Computed values

bare C54-TiSi2(001) versus amorphous SiO2 with 4.1 OH per nm², initial uptake of dichlorobis(cyclopentadienyl)hafnium with no inhibitor, precursor at 10 Pa by transition-state theory on optB88-vdW//r2SCAN+rVV10 (no better than guessing on published processes) (remark: r2SCAN+rVV10 missed its lab check on sticking probabilities; first steps on ideal surfaces, not a film's selectivity; one patch of a glass that a learned potential made; the reference surface relaxed to a lower form; the slab has a lower form; this approach missed its lab check on selectivity; uptake on SiO2 may be too low; uptake on TiSi2(001) may be too high) => orders of magnitude in uptake-rate ratio, TiSi2(001) over SiO2, at 250 °C 2.2, orders of magnitude in uptake-rate ratio, TiSi2(001) over SiO2, at 350 °C 3.0